According to HSE06, CuNbW2Se6 (space group P6_3/mcm) has a calculated smallest direct band-gap energy Eg,dir of 1.12 eV. At the r2SCAN+rVV10 level, Si3As (space group P-3m1) shows a B0 of 51 GPa.